Computed values

Task: estimate the DFT (r2SCAN) result for CdTaCu4 (space group F-43m).
Answer: cell length a 6.902 Å, density 11.06 g/cm³, mean nearest-neighbour distance 2.575 Å and mean interatomic distance between cadmium and its 16 nearest neighbouring atoms 2.894 Å

Q: What does DFT (r2SCAN) give for Y incorporated on the Ba sublattice (YBa) in Ba$_{2}$CuO$_{3}$ (space group Immm, No. 71) (1 out of 10)?
A: The cell length a is 3.701 Å, the b-axis lattice constant is 4.040 Å, the c-axis length is 13.38 Å, the average distance from the impurity site to the 7 nearest atoms is 2.437 Å and the volumetric strain based on volume per atom is -2.026 %.

Q: What does DFT (r2SCAN) give for SrRhIrGe$_{2}$ (space group I-4m2, No. 119)?
A: The cell length a is 4.194 Å and the c-axis length is 10.85 Å.

Task: estimate the DFT (r2SCAN) result for C incorporated on the O sublattice (CO) (site 8 of 9) in Ti$_{5}$O$_{9}$ (space group P-1, No. 2) (1 out of 18).
Answer: cell length a 5.626 Å, b-axis lattice constant 7.092 Å, c-axis length 8.462 Å, average distance from the impurity site to the 3 nearest atoms 1.898 Å and volumetric strain based on volume per atom 0.336 %

Task: estimate the DFT (r2SCAN) result for ordered Cd$_{0.25}$Zn$_{0.75}$S$_{0.75}$Se$_{0.25}$ (space group Amm2, No. 38).
Answer: cell length a 3.920 Å, b-axis lattice constant 7.930 Å and c-axis length 11.18 Å

Task: estimate the DFT (r2SCAN) result for Na$_{2}$GeHfSe$_{4}$ (space group P2/m, No. 10).
Answer: cell length a 6.958 Å, b-axis lattice constant 3.939 Å and c-axis length 7.152 Å

Task: estimate the DFT (r2SCAN) result for La$_{2}$Pt$_{3}$HgSn$_{4}$ (space group P-4m2, No. 115).
Answer: cell length a 4.634 Å, c-axis length 10.95 Å, density 10.87 g/cm³, mean nearest-neighbour distance 2.829 Å and mean interatomic distance between mercury and its 4 nearest neighbouring atoms 2.781 Å

Task: estimate the DFT (r2SCAN) result for HfWN (space group P3m1, No. 156).
Answer: cell length a 3.123 Å, c-axis length 4.825 Å, density 15.33 g/cm³, mean nearest-neighbour distance 2.166 Å and shortest interatomic distance d$_{min}$ 2.145 Å

Task: estimate the DFT (r2SCAN) result for Sb substituting for Sn in Mg4HfSnO8 (space group F-43m) (1 in 4).
Answer: cell length a 8.601 Å, average distance from the impurity site to the 4 nearest atoms 2.006 Å and volumetric strain based on volume per atom 0.434 %

Q: What does DFT (r2SCAN) give for Zn$_{7}$S$_{5}$Te$_{2}$ (space group P1, No. 1)?
A: The cell length a is 3.966 Å, the b-axis lattice constant is 8.792 Å and the c-axis length is 9.700 Å.

Task: estimate the DFT (r2SCAN) result for P substituting for S (site 2 of 3) in Zn5S3Se2 (space group R3m) (16.7% P).
Answer: cell length a 3.871 Å, c-axis length 48.15 Å, average distance from the impurity site to the 4 nearest atoms 2.369 Å and volumetric strain based on volume per atom 0.169 %

Task: estimate the DFT (r2SCAN) result for Cu$_{2}$PdGeSe$_{4}$ (space group I-42m, No. 121).
Answer: cell length a 5.715 Å and c-axis length 10.63 Å

Task: estimate the DFT (r2SCAN) result for TiAuIn$_{2}$ (space group P4/mmm, No. 123).
Answer: cell length a 4.321 Å and c-axis length 4.098 Å

Task: estimate the DFT (r2SCAN) result for Cd$_{3}$Hg$_{3}$S$_{2}$Te$_{4}$ (space group Pm, No. 6).
Answer: cell length a 7.774 Å, b-axis lattice constant 4.496 Å and c-axis length 11.02 Å

Task: estimate the DFT (r2SCAN) result for Ga incorporated on the Zn sublattice (GaZn) in Li$_{2}$ZnSi (space group P-3m1, No. 164) (1 out of 18).
Answer: cell length a 4.185 Å, c-axis length 8.234 Å, average distance from the impurity site to the 3 nearest atoms 2.428 Å and volumetric strain based on volume per atom 0.053 %

Task: estimate the DFT (r2SCAN) result for ZrTi2H4 (space group Fd-3m).
Answer: cell length a 8.125 Å